Pt(111) surface, no adsorbates or surface termination groups, reaction Pt(MeCp)Me3 → C9H15Pt* + H* (dissociative adsorption), 1.07 nm² surface cell; transition-state theory on rev-vdW-DF2//r2SCAN+rVV10 (remark: r2SCAN+rVV10 missed its lab check on barriers; a more strongly bound state lies off this path; its electronic state is in doubt); log10 of the rate constant of crossing the barrier in s⁻¹ (from the adsorbed state, 100 °C): 3.8; log10 of the rate constant of crossing the barrier in s⁻¹ (from the adsorbed state, 200 °C): 5.7; log10 of the rate constant of crossing the barrier in s⁻¹ (from the adsorbed state, 300 °C): 6.9; log10 of the rate constant of crossing the barrier in s⁻¹ (from the adsorbed state, 400 °C): 7.8
gas-phase dissociative ionization e⁻ + Zr(NMe2)(OH)3 → Zr(NMe2)(OH)2 + OH⁺ + 2 e⁻; CCSD(T)//ωB97X-D3(BJ) (remark: not checked against measurements); thermochemical threshold energy at 0 K: 18.28 eV